MACE-MPA-0+D3(BJ) (machine-learned potential) gives CS2 (Pnma) (at 2 GPa) (remark: doubtful: it relaxed to a cell whose proportions differ from the given one's by over 8%) a lowest optical phonon frequency at Γ (imaginary shown as negative) of 45.12 cm^-1.
PET-OMat-S (machine-learned potential) predicts that Au4Ge (I-42m) has a lowest optical phonon frequency at Γ (imaginary shown as negative) of -27.48 cm^-1.
SevenNet-l3i5 (machine-learned potential) predicts that WNiGa (No. 65) (remark: doubtful: it relaxed to a cell whose proportions differ from the given one's by over 8%) has a lowest optical phonon frequency at Γ (imaginary shown as negative) of 80.18 cm^-1.
LDA predicts that K2CaH4 (I4/mmm) has a lowest optical phonon frequency at Γ (imaginary shown as negative) of 80.81 cm^-1.
r2SCAN predicts that a sheet of AlSe (-2% biaxial strain in its plane) has a lowest optical phonon frequency at Γ (imaginary shown as negative) of 62.79 cm^-1.
PET-OMat-S (machine-learned potential) gives Pb2Si11C (Imm2) a lowest optical phonon frequency at Γ (imaginary shown as negative) of 32.80 cm^-1.
PET-MAD-S 1.6 (machine-learned potential) gives La3CuZn2CdSi2 (Amm2) a lowest optical phonon frequency at Γ (imaginary shown as negative) of 55.48 cm^-1.
PBEsol gives HgSnS (No. 11) a lowest optical phonon frequency at Γ (imaginary shown as negative) of 29.68 cm^-1.